Simulation summary

Within DFT (LDA), Ni$_{2}$CoIn$_{3}$ (space group Cmmm) is found to have a volume of 16.2 Å³/atom.
In$_{2}$AlSbAs$_{2}$ (space group P3m1) (+1.6% (0001) biaxial strain) was studied in PET-OMat-S+D3(BJ) (machine-learned potential), where its volume equals 29.1 Å³/atom.
Ni$_{2}$Al$_{5}$ (space group R$\bar{3}$m) (+0.8% (0001) biaxial strain) was studied in DFT (LDA), where its volume equals 13.8 Å³/atom.
Cd2Sn2S2TeSe (space group Pmm2) was studied in DFT-PBE, where its volume equals 25.8 Å³/atom.
Within DFT (LDA), La$_{2}$NiZnO$_{6}$ (space group R$\bar{3}$) (uniaxial [0001] strain of +1.5%) is found to have a volume of 11.1 Å³/atom.
Within DFT-PBEsol, ordered Mg$_{0.5}$Cd$_{0.5}$Te (space group P3m1) is found to have a volume of 33.6 Å³/atom.
ordered Hf$_{0.25}$Ti$_{0.75}$O$_{2}$ (space group Cmmm) was studied in GFN1-xTB (tight binding), where its volume equals 9.7 Å³/atom.
Within PET-OMat-S (machine-learned potential), Co$_{2}$Cu$_{3}$ (space group R$\bar{3}$m) (-0.5% (0001) biaxial strain) is found to have a volume of 11.3 Å³/atom.